First-principles data

TASK run on In2AlGa3Sb3As3 in P1, triclinic finished: onset of strong absorption (10 per μm) = 2.196 eV, reflectance at 589 nm = 32.60 %, refractive index at 589 nm = 3.610, extinction coefficient at 589 nm = 0.414, refractive index at 193 nm = 1.436, extinction coefficient at 193 nm = 2.530
GGA-PBEsol run on β-Zn2V2O7 in C2/m finished: onset of strong absorption (10 per μm) = 2.241 eV, refractive index at 589 nm = 3.224, extinction coefficient at 589 nm = 0.154, refractive index at 193 nm = 1.760
GGA-PBEsol run on BiScO3 in P-1, triclinic, neutral Sc-on-Bi antisite defect (ScBi), 30-atom simulation cell finished: onset of strong absorption (10 per μm) = 3.090 eV, reflectance at 589 nm = 20.02 %, refractive index at 589 nm = 2.620, extinction coefficient at 589 nm = 0.000, refractive index at 193 nm = 2.149, extinction coefficient at 193 nm = 1.826
EV93 run on AlAgNaBS4 in C2, monoclinic finished: onset of strong absorption (10 per μm) = 3.539 eV, reflectance at 589 nm = 17.77 %, refractive index at 589 nm = 2.457, extinction coefficient at 589 nm = 0.000, refractive index at 193 nm = 2.370, extinction coefficient at 193 nm = 1.324
HSE run on Lu4Te3S4 in C2/m, monoclinic finished: onset of strong absorption (10 per μm) = 2.224 eV, reflectance at 589 nm = 30.58 %, refractive index at 589 nm = 3.469, extinction coefficient at 589 nm = 0.130, refractive index at 193 nm = 2.165, extinction coefficient at 193 nm = 1.903
GGA-PBEsol run on SnGa2MgN4 in Pmm2, orthorhombic finished: onset of strong absorption (10 per μm) = 2.614 eV, reflectance at 589 nm = 21.57 %, refractive index at 589 nm = 2.687, extinction coefficient at 589 nm = 0.332, refractive index at 193 nm = 2.359, extinction coefficient at 193 nm = 1.532
TASK run on SnSr2Ba2S5 in Cm, monoclinic finished: onset of strong absorption (10 per μm) = 2.366 eV, refractive index at 589 nm = 2.543, refractive index at 193 nm = 1.798, extinction coefficient at 193 nm = 0.847
vdW-DF2 run on rock-salt MgSe finished: onset of strong absorption (10 per μm) = 3.184 eV, reflectance at 589 nm = 24.26 %, refractive index at 589 nm = 2.941, extinction coefficient at 589 nm = 0.026, refractive index at 193 nm = 2.603, extinction coefficient at 193 nm = 1.924; vs measured: refractive index = 2.48 (halite type, at 589 nm)